DFT results

## Al1 Rh1 V6 in Pm-3, No. 200
DFT-r2SCAN results
density: 6.72 g/cm^3
energy above the lowest-energy combination of other phases: 40 meV per atom
cohesive energy per atom: 4.92 eV per atom
density of states at the Fermi energy: 0.92 per eV per atom

## Cu2 K1 La1 S6 Sb2 in Pmn2_1, No. 31
r2SCAN+rVV10 results
density: 4.60 g/cm^3
energy above the lowest-energy combination of other phases: 48 meV per atom
cohesive energy per atom: 4.05 eV per atom

## Fe3 Ni2 Si3 in P6_3/mcm, No. 193
DFT-r2SCAN results
density: 6.81 g/cm^3
energy above the lowest-energy combination of other phases: 17 meV per atom
cohesive energy per atom: 5.01 eV per atom
density of states at the Fermi energy: 0.33 per eV per atom

## C2 In2 Mo2 Ti1 in P6_3/mmc, No. 194
DFT-PBEsol results
density: 8.25 g/cm^3
energy above the lowest-energy combination of other phases: 17 meV per atom
density of states at the Fermi energy: 0.42 per eV per atom